Sn_4/α-cristobalite SiO$_{2}$(101), F coverage 4.9 per nm², no reaction with the surface / GGA-PBEsol (remark: the same calculation in r2SCAN+rVV10 missed its lab check; the flat form isn't level) / energy of the heaped or upright form less the flat-lying form: -0.03 eV
5-atom platinum nucleus on the surface of monolayer WS$_{2}$, no reaction with the surface / r²SCAN+rVV10 (remark: this method missed its lab check) / energy of the heaped or upright form less the flat-lying form: -1.39 eV
a 4-atom Mo cluster on monolayer 1T-SnS2, unreacted with the surface / r²SCAN+rVV10 (remark: this method missed its lab check; rests on an intact structure that is metastable against reacting with the surface; the flat form isn't level) / energy of the heaped or upright form less the flat-lying form: -1.39 eV
3-atom Cu cluster on bare bixbyite In2O3(111), no reaction with the surface / rev-vdW-DF2 (remark: the same calculation in r2SCAN+rVV10 missed its lab check) / energy of the heaped or upright form less the flat-lying form: 0.07 eV
6-atom iridium cluster on the (0001) surface of cobalt, no reaction with the surface / r²SCAN+rVV10 (remark: this method missed its lab check; a larger cell may hold a lower, longer shape) / energy of the heaped or upright form less the flat-lying form: 1.52 eV
cluster of 2 Ir atoms on the bare TiN(100) surface, no reaction with the surface / RPBE (remark: the same calculation in r2SCAN+rVV10 missed its lab check) / energy of the heaped or upright form less the flat-lying form: 0.67 eV
a 4-atom Cu cluster on W(110), unreacted with the surface / r²SCAN+rVV10 (remark: this method missed its lab check) / energy of the heaped or upright form less the flat-lying form: 1.35 eV
a 5-atom Mo cluster on bare β-Mo2N(001), unreacted with the surface / RPBE (remark: the same calculation in r2SCAN+rVV10 missed its lab check) / energy of the heaped or upright form less the flat-lying form: -0.17 eV
a 6-atom Ir cluster on Cu(100), unreacted with the surface / GGA-PBEsol (remark: the same calculation in r2SCAN+rVV10 missed its lab check; a larger cell may hold a lower, longer shape) / energy of the heaped or upright form less the flat-lying form: 1.61 eV
5-atom rhodium cluster on the (110) surface of molybdenum, no reaction with the surface / r²SCAN+rVV10 (remark: this method missed its lab check) / energy of the heaped or upright form less the flat-lying form: 2.73 eV
6-atom molybdenum cluster on the bare (110) surface of rutile TiO$_{2}$, no reaction with the surface / rev-vdW-DF2 (remark: the same calculation in r2SCAN+rVV10 missed its lab check; depends on the slab's thickness) / energy of the heaped or upright form less the flat-lying form: -1.44 eV
4-atom Bi cluster on bare distorted cubic TaN(100), no reaction with the surface / RPBE (remark: the same calculation in r2SCAN+rVV10 missed its lab check; a soft, vacancy-free slab, unlike the real crystal) / energy of the heaped or upright form less the flat-lying form: 1.12 eV